Calculated properties

Task: estimate the r2SCAN+D3(BJ) result for a sheet of InGa3Se3S (Pm) (1 layer).
Answer: formation energy -0.64 eV/atom

Q: What does SevenNet-0 (machine-learned potential) give for the (10-10) surface of V5Cr (P63/mmc) (4.3 Å film)?
A: The surface energy is 2.79 J/m2.

Q: What does HSE06 give for a (001)-oriented surface of ZrFe₄Si₂ (P4₂/mnm) (slab thickness = 7.3 Å)?
A: The density of states within about 0.2 eV of the Fermi level is 0.435 states/eV per atom, the spin polarisation near the Fermi level is -27.85 % and the largest spin moment on one atom is 3.110 μB.

Q: What does r²SCAN give for B substituting for S (site 2 of 3) in V5S8 (C2/m) (1 in 16) (remark: doubtful: the moment doesn't fit the electron count, so bands are partly filled on this k-mesh)?
A: The net spin moment of the cell is 14.67 μB and the largest spin moment on one atom is 1.924 μB.

Q: What does LDA give for B6As5Sb (Pm)?
A: The calculated widest gap near the Fermi level is 0.856 eV and the calculated gap between filled and empty levels is 0.856 eV.

Task: estimate the r²SCAN result for the (110) surface of ScZr4Ru5 (P4/mmm) (4.6 Å film).
Answer: surface energy 2.15 J/m2

Task: estimate the HSE06 result for a (100)-oriented surface of BaIr₂In₅ (Immm) (slab thickness = 8.7 Å) (remark: doubtful: it includes the strain energy of another functional's geometry).
Answer: surface energy 0.93 J/m2

Q: What does r²SCAN give for Pb substituting for Pt in Fe2Pt2Ni3 (I4/mmm) (1 in 10)?
A: The density of states within about 0.4 eV of the Fermi level is 0.918 states/eV per atom, the spin polarisation near the Fermi level is -64.50 %, the net spin moment of the cell is 43.87 μB and the largest spin moment on one atom is 3.144 μB.

Q: What does r²SCAN give for Sn substituting for Ti in gamma-TiAl (P4/mmm) (1 in 16)?
A: The substitution energy is 1.08 eV.

Task: estimate the r²SCAN result for an aluminum substitutional on zinc in Ti₄ZnN₃ (P6₃/mmc) (25% Al substitution).
Answer: density of states within about 0.4 eV of the Fermi level 0.406 states/eV per atom

Q: What does PBEsol give for ScHfRh₆ (P4/mmm)?
A: The density of states within about 0.4 eV of the Fermi level is 0.969 states/eV per atom.

Task: estimate the HSE06 result for neutral hydrogen at an interstitial site in KTlCl₂ (R3̄m) (28 atoms/cell).
Answer: calculated widest gap near the Fermi level 3.017 eV, calculated gap between filled and empty levels 3.017 eV, net spin moment of the cell 1 μB and largest spin moment on one atom 0.743 μB